Al(111) (clean surface), C atom (bonded to H, O and 2 C) of intact adsorbed iPrOH, surface coverage 0.91 nm⁻² by RPBE ΔSCF on r²SCAN+rVV10 geometries (remark: not checked against measurements; the hole is probably overscreened in this small cell) → core-level C 1s binding-energy shift (relative to C bonded to H, O and 2 C in gaseous iPrOH, after adding the adsorbate-free surface's work function) -0.87 eV